Li₂PdCl₆ (C2/m); vdW-DF-cx; net moment 0.0 μB/atom
LaY₂Al₄ (Immm); r²SCAN; net moment 0.1 μB/atom
HoCu₄Cd (F-43m); r²SCAN (remark: 4f moments left out); net moment 0.0 μB/atom
NaLiMgSe2 (P3m1); HSE; net moment 0.0 μB/atom
CsSrCu₄Si₂ (P6₃/mmc); r2SCAN+rVV10; net moment 0.0 μB/atom
LiLaGe (P-62m); GGA-PBE; net moment 0.0 μB/atom
EuSi2S2 (P-3m1); r²SCAN; net moment 1.4 μB/atom
Bi2ZnF8 (C2/m); r²SCAN; net moment 0.0 μB/atom
beta-SbO₂; r²SCAN; net moment 0.0 μB/atom
KTh₃As₄ (R-3m); r²SCAN; net moment 0.0 μB/atom
CsPd2Si2 (I4/mmm); GGA-PBE; net moment 0.0 μB/atom
δ-YH₂; r²SCAN; net moment 0.0 μB/atom
BaLa₄Y₅ (P-3m1); GGA-PBE; net moment 0.0 μB/atom
CsS₂ (Cm); r2SCAN+rVV10; net moment 0.0 μB/atom
Na₂PbF₆ (P4₂/mnm); r2SCAN+rVV10; net moment 0.0 μB/atom
Ca3SbN (Pm-3m); r²SCAN; net moment 0.0 μB/atom
In₂Bi (P6₃/mmc); r2SCAN+rVV10; net moment 0.0 μB/atom
BaGd₂CoO₅ (Immm); r2SCAN+U; net moment 0.0 μB/atom
MnBrCl (Pmm2); r2SCAN+rVV10; net moment 0.0 μB/atom
Tl₃ZnF₅ (P1); r²SCAN; net moment 0.0 μB/atom
BaIrIn (P4/nmm); GGA-PBE; net moment 0.0 μB/atom
ThPa₉ (P4/nmm); GGA-PBEsol; net moment 0.0 μB/atom
MgAlH₅ (C2/c); r²SCAN; net moment 0.0 μB/atom
beta-Mo₂N; r2SCAN+rVV10; net moment 0.0 μB/atom